HSE12s run on TaMoRu4Rh2 (space group P4/mmm) finished: density of states within about 0.2 eV of the Fermi level = 0.662 states/eV per atom
MGGAC run on Zn2Cu (space group P4/nmm), -3.6% biaxial strain in the (001) plane, other dimensions held finished: density of states within about 0.2 eV of the Fermi level = 0.200 states/eV per atom
LDA run on vanadium ditelluride (space group P-3m1), shear strain of +3.6% between the [1-100] and [0001] directions finished: density of states within about 0.2 eV of the Fermi level = 0.844 states/eV per atom, mean Fermi velocity = 3.043 10⁵ m/s, largest spin moment on one atom = 0.000 μB, spin polarisation near the Fermi level = 34.91 %
SCAN run on Pt6Ag2B (space group Fm-3m) (remark: doubtful) finished: density of states within about 0.2 eV of the Fermi level = 0.824 states/eV per atom
PBEsol+SOC run on SrLaZn3In (space group P3m1) finished: density of states within about 0.2 eV of the Fermi level = 0.742 states/eV per atom
PBEsol run on Au2AgCu (space group P4/mmm) finished: density of states within about 0.2 eV of the Fermi level = 0.289 states/eV per atom, mean Fermi velocity = 10.55 10⁵ m/s, shear modulus (Hill average) = 33.95 GPa, Young's modulus (Hill average) = 95.02 GPa, elastic constant C11 = 189.9 GPa, elastic constant C12 = 130.3 GPa
HSEsol run on Fe2RuGa3 (space group P4/mmm) (remark: doubtful: it relaxed to a cell whose proportions differ from the given one's by over 8%) finished: density of states within about 0.2 eV of the Fermi level = 0.323 states/eV per atom, spin polarisation near the Fermi level = -30.36 %, largest spin moment on one atom = 2.798 μB
SCAN+rVV10 run on CaPdZnGe (space group R3m) finished: density of states within about 0.2 eV of the Fermi level = 0.437 states/eV per atom, mean Fermi velocity = 5.955 10⁵ m/s
HISS run on Sr2ZnGa3Al4 (space group P-4m2) finished: density of states within about 0.2 eV of the Fermi level = 0.135 states/eV per atom
OFR2 run on yttrium diboride (space group I4/mmm) finished: density of states within about 0.2 eV of the Fermi level = 0.577 states/eV per atom, mean Fermi velocity = 5.205 10⁵ m/s
PBEsol run on BaMg2AgGe (space group I4mm) finished: density of states within about 0.2 eV of the Fermi level = 0.439 states/eV per atom, Drude plasma energy (mean over directions) = 4.040 eV, Drude plasma energy (in the basal plane) = 3.757 eV, Drude plasma energy (along c) = 4.553 eV, resistivity times mean free path, ρλ (mean over directions) = 18.74 10⁻¹⁶ Ω m², resistivity times mean free path, ρλ (in the basal plane) = 19.23 10⁻¹⁶ Ω m²
LDA (VWN) run on Ti2PtAl3 (space group Cmmm) finished: density of states within about 0.2 eV of the Fermi level = 0.687 states/eV per atom
HSE06 run on ScNbV4 (space group F-43m) (remark: doubtful: the average over energy may be far from the value at the Fermi level itself, and can even change the other way) finished: density of states within about 0.2 eV of the Fermi level = 1.581 states/eV per atom
r2SCAN run on ordered Sn0.25Si0.75 (space group Cmcm) finished: density of states within about 0.2 eV of the Fermi level = 0.108 states/eV per atom
r2SCAN+SOC run on TiVGe4 (space group F222) finished: density of states within about 0.2 eV of the Fermi level = 0.424 states/eV per atom
r2SCAN run on V3Ag (space group Cmmm) finished: density of states within about 0.2 eV of the Fermi level = 1.042 states/eV per atom, mean Fermi velocity = 2.815 10⁵ m/s, shear modulus (Hill average) = 48.66 GPa, Young's modulus (Hill average) = 133.1 GPa, Poisson's ratio (Hill average) = 0.367, longitudinal speed of sound in a polycrystal = 5.535 km/s
r2SCAN run on Ni4SiAs3 (space group P-6m2) finished: density of states within about 0.2 eV of the Fermi level = 0.413 states/eV per atom
PBEsol run on Al2B3As3Sb2 (space group Imm2), 4 GPa finished: density of states within about 0.2 eV of the Fermi level = 0.225 states/eV per atom
rMS-RPBEl run on Ga5N4Sb (space group R3m) (remark: doubtful) finished: density of states within about 0.2 eV of the Fermi level = 0.128 states/eV per atom
LDA run on In5Ni (space group P4/mmm) finished: density of states within about 0.2 eV of the Fermi level = 0.546 states/eV per atom
HSE06 run on ZrMo2AlN4 (space group P3m1), at the lattice parameters of WMo2AlN4 finished: density of states within about 0.2 eV of the Fermi level = 0.328 states/eV per atom
LDA run on SrMgPdGe2 (space group I-4m2), shear strain of +1.5% between the [100] and [001] directions finished: density of states within about 0.2 eV of the Fermi level = 0.344 states/eV per atom
HSE06 run on Cr3Si (space group Pm-3n), -1.2% biaxial strain in the (110) plane finished: density of states within about 0.2 eV of the Fermi level = 0.493 states/eV per atom, energy relative to the unstrained cell = 5.715 meV/atom, mean in-plane stress, positive in tension = -7.139 GPa
PBEsol run on Sc3SnO (space group Pm-3m), at the lattice parameters of La3SnO finished: density of states within about 0.2 eV of the Fermi level = 1.604 states/eV per atom